- EuF3 (Pnma), (100) surface, 9.9 Å film: HSE06 hybrid DFT largest spin moment on one atom 5.940 μB
- Ca₂InNi₄Si₃ (P4̄m2): AM05 density of states within about 0.4 eV of the Fermi level 0.597 states/eV per atom
- HfTiSi2O8 (C222), neutral Hf vacancy, 48-atom cell, from the pure elements: DFT-LDA (remark: doubtful: it includes the strain energy of another functional's geometry) formation energy 16.29 eV
- N₄Ta₃Ti₅ (P4mm), W atom occupying a Ti lattice site (site 1 of 5), 1 out of 20: WC density of states within about 0.4 eV of the Fermi level 0.700 states/eV per atom
- La3GdCd12 (P-6m2): DFT (PBEsol) magnetic moment 0.45 μB/atom
- AgBaP (112̄0) surface (P6₃/mmc), slab thickness = 11.1 Å: HSE06 hybrid DFT electron affinity 2.82 eV
- Hf2CN4 (P-3m1), (10-11) surface, 14.2 Å film: SevenNet-0 (machine-learned potential) surface energy 0.84 J/m2
- Ca₂N₅W₂ (001) surface (C2/m), slab thickness = 11.4 Å: HSE06 hybrid DFT density of states within about 0.2 eV of the Fermi level 0.172 states/eV per atom
- AgSnY, thin (101̄0)-oriented layer, thickness t ≈ 8 Å: DFT-LDA work function 4.78 eV
- Ge₃Ti₂Zn (010) surface (Amm2), slab thickness = 3.7 Å: HSE06 hybrid DFT (remark: doubtful: it includes the strain energy of another functional's geometry) surface energy 1.63 J/m2
- F₅KRb₄ (I4/mmm): SevenNet-l3i5+D3(BJ) (machine-learned potential) bulk modulus 27 GPa
- GeSiW (Fmm2): HSE06 hybrid DFT density of states within about 0.4 eV of the Fermi level 0.100 states/eV per atom
- AlIrO₄ (Cmmm): r2SCAN meta-GGA density of states within about 0.2 eV of the Fermi level 0.390 states/eV per atom
- AlC₄Nb₂Ti (C2/m): DFT (PBEsol) density of states within about 0.2 eV of the Fermi level 0.211 states/eV per atom, shear modulus (Hill average) 183.9 GPa, Young's modulus (Hill average) 450.7 GPa, Poisson's ratio (Hill average) 0.226, longitudinal speed of sound in a polycrystal 9.173 km/s, transverse speed of sound in a polycrystal 5.461 km/s
- Ca₅In₄Zn (110) surface (P4/mmm), slab thickness = 5.3 Å: HSE06 hybrid DFT (remark: doubtful: the cells may differ in a second way, such as a distortion that only some of them made, so their differences needn't come from the stated change) density of states within about 0.2 eV of the Fermi level 0.486 states/eV per atom
- CoFeNi₃Pt₄ (Cm): r2SCAN meta-GGA magnetic moment 1.00 μB/atom